{"formula": "RuCl4···CH3 pre-reaction complex for gas-phase abstraction leading to RuCl3 + CH3Cl", "case": "doublet", "xc": "r2SCAN-D4//ωB97X-D3(BJ)", "remark": "not checked against measurements; a ground state's spin is unsure", "relative enthalpy ΔH at 298 K (isolated reactants taken as zero) [kJ mol⁻¹]": -113.4}
{"formula": "reactant complex of the gas-phase protolysis TaH3Cp2 + CH3SH → TaH3(CH3S)Cp + CpH", "case": "singlet", "xc": "r2SCAN-D4//ωB97X-D3(BJ)", "remark": "not checked against measurements", "relative enthalpy ΔH at 298 K (isolated reactants taken as zero) [kJ mol⁻¹]": -14.6}
{"formula": "pre-reaction complex of the gas-phase protolysis MoCl4 + CH3SH → Mo(CH3S)Cl3 + HCl", "case": "triplet", "xc": "PW6B95-D3(BJ)//ωB97X-D3(BJ)", "remark": "not checked against measurements", "relative enthalpy ΔH at 298 K (isolated reactants taken as zero) [kJ mol⁻¹]": -70.7}
{"formula": "the product complex of the gas-phase ligand exchange NbH3Cl2 + AlH3 → NbH4Cl + AlH2Cl", "case": "singlet", "xc": "ωB97M-V//ωB97X-D3(BJ)", "remark": "not checked against measurements", "relative enthalpy ΔH at 298 K (isolated reactants taken as zero) [kJ mol⁻¹]": -135.2}
{"formula": "the reactant complex of the gas-phase ligand exchange RhF6 + TiCl4 → RhClF5 + TiCl3F", "case": "quartet", "xc": "r2SCAN-D4//ωB97X-D3(BJ)", "remark": "not checked against measurements", "relative enthalpy ΔH at 298 K (isolated reactants taken as zero) [kJ mol⁻¹]": -83.2}
{"formula": "intermediate complex in the ligand exchange RhCl(CO)2 + Ga(CH3)3 → Rh(CH3)(CO)2 + Ga(CH3)2Cl in the gas phase", "case": "singlet, with both the old and the new bonds", "xc": "ωB97M-V//ωB97X-D3(BJ)", "remark": "not checked against measurements", "relative enthalpy ΔH at 298 K (isolated reactants taken as zero) [kJ mol⁻¹]": -135.8}
{"formula": "product complex of the gas-phase ligand exchange Co(Me-amd)2 + Al(CH3)3 → Co(Me-amd)(CH3) + Al(Me-amd)(CH3)2", "case": "quartet; Me-amd: N,N'-dimethylacetamidinate", "xc": "PBE0-D3(BJ)//ωB97X-D3(BJ)", "remark": "not checked against measurements", "relative enthalpy ΔH at 298 K (isolated reactants taken as zero) [kJ mol⁻¹]": -164.8}
{"formula": "post-reaction complex for the gas-phase ligand metathesis SnH2(CH3)2 + AlH3 → SnH3(CH3) + AlH2(CH3)", "case": "singlet", "xc": "PBE0-D3(BJ)//ωB97X-D3(BJ)", "remark": "not checked against measurements", "relative enthalpy ΔH at 298 K (isolated reactants taken as zero) [kJ mol⁻¹]": -59.0}
{"formula": "reactant complex of the gas-phase ligand exchange WH2Cp2 + AlI3 → WHCp2I + AlHI2", "case": "singlet", "xc": "PBE0-D3(BJ)//ωB97X-D3(BJ)", "remark": "not checked against measurements", "relative enthalpy ΔH at 298 K (isolated reactants taken as zero) [kJ mol⁻¹]": -149.1}
{"formula": "post-reaction complex of the gas-phase protolysis Pt(CH3O)2F4 + CH3OH → Pt(CH3O)3F3 + HF", "case": "triplet", "xc": "PBE0-D3(BJ)//ωB97X-D3(BJ)", "remark": "not checked against measurements; strong spin-orbit coupling is left out", "relative enthalpy ΔH at 298 K (isolated reactants taken as zero) [kJ mol⁻¹]": -67.0}
{"formula": "the reactant complex of the gas-phase abstraction Cu(Me-amd) + CH3 → Cu(CH3NC(CH2)NCH3) + CH4", "case": "doublet; Me-amd: N,N'-dimethylacetamidinate", "xc": "PW6B95-D3(BJ)//ωB97X-D3(BJ)", "remark": "not checked against measurements", "relative enthalpy ΔH at 298 K (isolated reactants taken as zero) [kJ mol⁻¹]": -119.8}
{"formula": "reactant complex of the gas-phase oxidative addition Cu(acac) + CH3CH2I → Cu(C2H5)(acac)I", "case": "singlet; acac: acetylacetonate", "xc": "PBE0-D3(BJ)//ωB97X-D3(BJ)", "remark": "not checked against measurements", "relative enthalpy ΔH at 298 K (isolated reactants taken as zero) [kJ mol⁻¹]": -95.2}
{"formula": "reactant complex of the gas-phase oxidative addition Ir(hfac)(CO) + N2H4 → Ir(hfac)(NH2)2(CO)", "case": "singlet; hfac: hexafluoroacetylacetonate", "xc": "PBE0-D3(BJ)//ωB97X-D3(BJ)", "remark": "not checked against measurements", "relative enthalpy ΔH at 298 K (isolated reactants taken as zero) [kJ mol⁻¹]": -231.0}
{"formula": "reactant complex for gas-phase abstraction from Al(C2H5)3 by atomic chlorine to give Al(CH3CH)(C2H5)2 and HCl", "case": "doublet", "xc": "PW6B95-D3(BJ)//ωB97X-D3(BJ)", "remark": "not checked against measurements", "relative enthalpy ΔH at 298 K (isolated reactants taken as zero) [kJ mol⁻¹]": -248.1}
{"formula": "pre-reactive complex for gas-phase ligand exchange between SnH2(CH3)2 and BH3 to form SnH3(CH3) and BH2CH3", "case": "singlet", "xc": "PBE0-D3(BJ)//ωB97X-D3(BJ)", "remark": "not checked against measurements", "relative enthalpy ΔH at 298 K (isolated reactants taken as zero) [kJ mol⁻¹]": -85.2}
{"formula": "pre-reaction complex of the gas-phase protolysis SiHCl(OH)2 + H2O → SiH(OH)3 + HCl", "case": "singlet", "xc": "r2SCAN-D4//ωB97X-D3(BJ)", "remark": "not checked against measurements", "relative enthalpy ΔH at 298 K (isolated reactants taken as zero) [kJ mol⁻¹]": -30.2}
{"formula": "pre-reactive complex for gas-phase ligand exchange between IrH2F4 and AlH3 to form IrH3F3 and AlH2F", "case": "doublet", "xc": "r2SCAN-D4//ωB97X-D3(BJ)", "remark": "not checked against measurements; a species has a lower, rearranged form; strong spin-orbit coupling is left out", "relative enthalpy ΔH at 298 K (isolated reactants taken as zero) [kJ mol⁻¹]": -183.6}
{"formula": "GaF3·(CH3)3CNH2 adduct preceding gas-phase protolysis to Ga((CH3)3CNH)F2 and HF", "case": "singlet", "xc": "r2SCAN-D4//ωB97X-D3(BJ)", "remark": "not checked against measurements", "relative enthalpy ΔH at 298 K (isolated reactants taken as zero) [kJ mol⁻¹]": -184.8}
{"formula": "post-reaction complex for the gas-phase ligand metathesis Ti(CH3)F3 + Al(CH3)3 → Ti(CH3)2F2 + Al(CH3)2F", "case": "singlet", "xc": "PW6B95-D3(BJ)//ωB97X-D3(BJ)", "remark": "not checked against measurements", "relative enthalpy ΔH at 298 K (isolated reactants taken as zero) [kJ mol⁻¹]": -119.6}